{"formula": "Sn7C", "sg": "Amm2", "xc": "SG4", "density of states within about 0.2 eV of the Fermi level [states/eV per atom]": 0.302}